{"compound": "Hf8BN3O4", "space_group": "#166", "method": "PBEsol", "density of states N(E) averaged over approximately EF ± 0.4 eV [states/eV per atom]": 0.327}
{"compound": "B3 AlAs(110) surface", "system": "6.0 Å thick", "method": "PBE", "remark": "doubtful: it includes the strain energy of another functional's geometry", "γ_surf [J/m²]": 0.80}
{"compound": "HfNb3Al2C2", "space_group": "#156", "system": "substitutional Ga on the Al site (next to 6 Al, 3 Hf and 3 Nb), x_Ga = 12.5%", "method": "TPSS", "density of states N(E) averaged over approximately EF ± 0.4 eV [states/eV per atom]": 0.346}
{"compound": "gamma-InSe", "space_group": "R3m", "method": "HSE06@PBE", "computed band-gap energy [eV]": 0.85, "measured": "band gap = 1.29 eV (γ)"}
{"compound": "gamma-MgAgSb", "system": "substitutional Si on the Sb site, 1 out of 8", "method": "r2SCAN", "density of states N(E) averaged over approximately EF ± 0.4 eV [states/eV per atom]": 0.130}
{"compound": "Y2ScInN4", "space_group": "I-4m2", "method": "PBE0+D3(BJ)", "computed band-gap energy [eV]": 2.48}
{"compound": "vacancy-ordered double perovskite Cs2SnBr6", "space_group": "Fm-3m", "system": "(111) surface, 12.5 Å film", "method": "HSE06@PBE", "ionisation energy [eV]": 7.08}
{"compound": "L11 NiCu(10-10) surface", "system": "5.7 Å thick", "method": "RPBE", "magnetization M [Bohr magnetons per atom]": 0.17}
{"compound": "YSc2In2N5", "space_group": "#160", "system": "neutral antisite Sc on the In sublattice (site 1 of 2), 30-atom supercell, referenced to the pure elements", "method": "MACE-MPA-0 (machine-learned potential)", "defect formation enthalpy ΔHf [eV]": -4.44}
{"compound": "zinc-blende InAs(110) surface", "space_group": "#216", "system": "10.9 Å thick", "method": "PBE", "γ_surf [J/m²]": 0.45, "measured": "surface energy = 0.43 J/m² (single crystal, (110) face, indentation)"}
{"compound": "TaNbC2", "space_group": "#187", "method": "PET-OMAD-S (machine-learned potential)", "G_VRH [GPa]": 119.7, "E_Hill [GPa]": 312.0, "c11 [GPa]": 429.8, "c12 [GPa]": 148.5, "c13 [GPa]": 161.9, "c33 [GPa]": 612.7}
{"compound": "NiZnAl4(100) surface", "space_group": "#97", "system": "6.0 Å thick", "method": "LDA", "remark": "doubtful: it includes the strain energy of another functional's geometry", "γ_surf [J/m²]": 1.29}